* low-density non-crystalline InGaZnO₄ (mass density 5.53 g/cm³), Ga atom (bonded to 4 O; 2.80 Å from the defect) at interstitial H (charge +1; as a hydroxyl; nearest metals In at 2.6 Å, In at 2.6 Å, Ga at 2.8 Å, Zn at 3.1 Å and In at 3.1 Å): DFT (r2SCAN) (remark: not checked against measurements; a learned potential made the glass; includes a lasting rearrangement of the glass; without the cell's charged background, about 0.2 eV higher per unit of positive charge; with the core hole its sign may differ) initial-state ΔBE(Ga 1s) vs. the Ga mean in the defect-free film 0.33 eV, initial-state Ga 1s core-level shift (CLS) from the same atom's binding energy in the pristine structure 0.05 eV